Simulation summary

According to r2SCAN with a full core hole, an O atom (neighbours Ga at 1.81 Å (which has 4 O), Zn at 1.86 Å (4 O), In at 2.07 Å (6 O)) in low-density non-crystalline InGaZnO4 (mass density 5.24 g/cm³) (melt-quench model no. 1, without defects, 1 eV smearing, energy calibration from the experimental ZnO peak position) (remark: such values missed their lab check; a learned potential made the glass) has an oxygen K-edge photoabsorption onset (defined by σ reaching 0.25 Mb) of 532.36 eV, an absorption-weighted mean photon energy ⟨E⟩ at the O K edge from 528 to 548 eV of 538.61 eV, an oxygen K-edge absorption peak energy (1st of 2 peaks) of 534.4 eV and an O K-edge photoabsorption peak location (no. 2 of 2) of 539.6 eV.